Calculated properties

When the reaction Al* + 3 F* + Htfac(g) → Al vacancy + AlF2(tfac)(g) + HF(g) (tfac = trifluoroacetylacetonate) at a top Al atom (originally bonded to 5 F) on α-AlF₃(011̄2) at the pentacoordinated surface site (in-plane supercell area: 1.92 nm2) is calculated with rev-vdW-DF2//r²SCAN+rVV10 (remark: r2SCAN+rVV10 missed its lab check on which materials etch), the overall reaction energy per atom removed is 3.87 eV.